Calculated properties

compound  case  functional  remark  shortest nonbonded distance from adsorbate Ru to surface F [Å]
RuCp2 adsorbed on Si(111), with one F on each top Si atom  not dissociated, surface concentration 0.87E14 cm-2  r²SCAN+rVV10  the gap nearly closes, so it's sensitive to the cell and method; an idealized termination  3.59